Ni2GaAs (Pmc21) by PBEsol => theoretical E_g 0.00 eV
CoNiZr2O6 (R3) by LDA => theoretical E_g 0.00 eV
Al2InGaO6 (P-3m1) by HSE06@PBE => theoretical E_g 4.57 eV
In3GaP2As2 (Cm), (010) face, t_film = 4.2 Å by HSE06@PBE => theoretical E_g 2.28 eV